{"compound": "C10H15N3O8", "space_group": "P1", "method": "r²SCAN+rVV10", "elastic constant (C44) [GPa]": 9.1, "elastic constant (C55) [GPa]": 11.1, "elastic constant (C66) [GPa]": 14.7, "elastic constant (C14) [GPa]": 1.1, "elastic constant (C15) [GPa]": -13.6, "elastic constant (C16) [GPa]": 1.9}
{"compound": "Ba3SrPa2O9", "space_group": "C2", "method": "r2SCAN", "elastic constant (C44) [GPa]": 47.7, "elastic constant (C55) [GPa]": 44.0, "elastic constant (C66) [GPa]": 40.5, "elastic constant (C15) [GPa]": -6.4, "elastic constant (C25) [GPa]": -4.4, "elastic constant (C35) [GPa]": -6.1}
{"compound": "NiPt2O2(AsO4)", "space_group": "C2/c", "method": "r²SCAN+U", "elastic constant (C44) [GPa]": 76.7, "elastic constant (C55) [GPa]": 88.7, "elastic constant (C66) [GPa]": 64.8, "elastic constant (C15) [GPa]": 76.0, "elastic constant (C25) [GPa]": -27.7, "elastic constant (C35) [GPa]": -17.3}
{"compound": "LuAgPb", "space_group": "P-62m", "method": "r2SCAN", "elastic constant (C11) [GPa]": 117, "elastic constant (C12) [GPa]": 48.4, "elastic constant (C13) [GPa]": 62.1, "elastic constant (C33) [GPa]": 114, "elastic constant (C44) [GPa]": 41.2}